Computed values

## Cr<sub>8</sub>NiCu<sub>3</sub>Se<sub>16</sub> (R3m)
r²SCAN results
nearest neighbours (Ni–Se): 2.34 Å
nearest neighbours (Cu–Se): 2.37 Å
nearest neighbours (Cr–Se): 2.51 Å

## Pd2Ag13 (P-1)
r²SCAN results
states at the Fermi level: 0.26 per eV per atom

## Hf3Rh2Sn3 (P-62m)
r²SCAN results
states at Fermi level with spin-orbit coupling: 0.47 per eV per atom

## YTeI (Pmmn)
r2SCAN+rVV10 results
electron mass (along b): 0.63 m_e
electron mass (along a): 0.68 m_e
electron mass (along c): 1.2 m_e